Within PBEsol, As₂GaPSb₂ (Imm2) is found to have a ρ_calc of 5.127 g cm⁻³, a mean NN distance of 2.553 angstrom, a lattice constant a of 3.897 angstrom, a lattice constant b of 3.930 angstrom, a c-axis lattice parameter of 20.89 angstrom and a mean distance between the antimony site and the 4 closest atoms of 2.740 angstrom.

strontium barium ruthenium oxide (SrBaRu₂O₆) (Fm-3m) was studied in PBE, where its ρ_calc equals 6.756 g cm⁻³, its mean NN distance equals 2.169 angstrom, its lattice constant a equals 8.012 angstrom and its mean distance between the barium site and the 12 closest atoms equals 2.833 angstrom.

Within PBEsol, CsCl-type caesium bromide is found to have a ρ_calc of 4.639 g cm⁻³, a mean NN distance of 3.671 angstrom, a lattice constant a of 4.239 angstrom and a mean distance between the bromine site and the 8 closest atoms of 3.671 angstrom. When it is measured, the density is 4.456 g/cm³ (CsCl structure) and a = 4.296 Å (CsCl type).

the W-Nb compound WNb (Pm-3m) was studied in PBE, where its ρ_calc equals 13.57 g cm⁻³, its mean NN distance equals 2.802 angstrom, its lattice constant a equals 3.235 angstrom and its mean distance between the niobium site and the 8 closest atoms equals 2.802 angstrom.